Calculated properties

Crystal & Space group & System & Method & Remark & Result & lab value \\
\hline
orthorhombic AcHf2N3 & Immm, No. 71 & - & r²SCAN & - & enthalpy of formation -1.71 eV per atom & - \\
tetragonal Sr4CaO5 & I4/m, No. 87 & - & a fit to the RPA's screening (on r²SCAN's bands) & - & screening parameter 1.38 Å⁻¹ & - \\
Sr2IrSi & R3m & - & r²SCAN+rVV10 & - & calculated density 5.30 g/cc; energy relative to the most stable decomposition products 17 meV atom⁻¹; cohesive energy Ec 4.66 eV per atom; DOS(EF) 0.81 per eV per atom & - \\
monoclinic Pr7GaNb8O32 & C2, No. 5 & - & r²SCAN & - & enthalpy of formation -3.25 eV per atom & - \\
Nb2InC MAX phase(0001) & - & - & the study of adsorption in HSE06+D4 (starting from r²SCAN's structures) & - & adsorption energy of oxygen from HSE06 with the D4 dispersion correction -2.83 eV & - \\
monoclinic Y5ZrN6 & C2/m, No. 12 & - & r²SCAN & - & calculated density 6.08 g/cc; energy relative to the most stable decomposition products -11 meV atom⁻¹; cohesive energy Ec 6.56 eV per atom; DOS(EF) 0.13 per eV per atom & - \\
zincblende GaBi & - & - & r²SCAN+rVV10 & - & calculated density 7.34 g/cc; energy relative to the most stable decomposition products 5 meV atom⁻¹; cohesive energy Ec 2.78 eV per atom; DOS(EF) 0.05 per eV per atom & - \\
tetragonal NbPt8 & I4/mmm, No. 139 & - & r²SCAN & - & calculated density 19.78 g/cc; energy relative to the most stable decomposition products -47 meV atom⁻¹; cohesive energy Ec 6.18 eV per atom; DOS(EF) 0.87 per eV per atom & - \\
hexagonal ThFe3Al2 & P6/mmm, No. 191 & - & r²SCAN & - & average formation energy E_f for a vacancy set 2.06 eV & - \\
monoclinic Cr7Se8(11-1) & C2/m, No. 12 & - & r²SCAN & - & surface energy γ 0.52 J m-2 & - \\
cubic Cs2LiSbBr6 & Fm-3m, No. 225 & - & r²SCAN+rVV10 & - & calculated band-gap energy 2.61 eV & - \\
monoclinic Co4RuGa(11-2) & C2/m, No. 12 & - & RPBE & relaxed again to a b axis 24% longer than its try's & RPBE adsorption energy of O -0.17 eV & - \\
triclinic TiGe4O10(012) & P-1, No. 2 & - & r²SCAN & - & surface energy γ 1.11 J m-2 & - \\
Cs3P2I9 & P-3m1 & (0001) surface & r²SCAN+rVV10 & - & ionization potential (IP) 5.49 eV & - \\
Ag3AsSe4 & P-43m & - & r²SCAN & - & calculated density 5.66 g/cc; energy relative to the most stable decomposition products 70 meV atom⁻¹; cohesive energy Ec 2.77 eV per atom; DOS(EF) 0.29 per eV per atom & - \\
tetragonal CaV3O6 & P4_2/nmc, No. 137 & - & r²SCAN & - & V/N 10.3 Å³ per atom & - \\
tetragonal Ag2HgSiO4 & I-4, No. 82 & - & HSE06 & - & calculated band-gap energy 0.64 eV & - \\
α-Bi2O3 & P2_1/c, No. 14 & - & r²SCAN & - & calculated band-gap energy 2.76 eV & band gap = 2.8 eV (approximate) \\
BiScSe3 & Pnma & (001) surface & HSE06, as a correction to r²SCAN+rVV10 & - & ionization energy of the lowest-energy surface (HSE06) 5.95 eV; electron affinity χ calculated with HSE06 4.26 eV & - \\
CSe15O32 & Cm & - & HSE06+D3 & - & calculated band gap including spin-orbit coupling 4.62 eV; calculated density 4.16 g/cc; energy relative to the most stable decomposition products 30 meV atom⁻¹ & - \\
Zr3Cd3N & Fd-3m & - & r²SCAN+rVV10 & - & G-modulus 66 GPa; Young's modulus of elasticity 169 GPa & - \\
MnCrO3(SeO3) & P21 & - & r²SCAN+U+rVV10 & - & calculated band-gap energy 1.70 eV & - \\
SrMn2F6 & P-31m & (11-22) surface & r²SCAN+U & - & surface energy γ 0.54 J m-2 & - \\
orthorhombic TlNd3Te2 & Pnma, No. 62 & - & r²SCAN & 4f moments left out & total magnetic moment per atom 0.00 μ_B/atom & - \\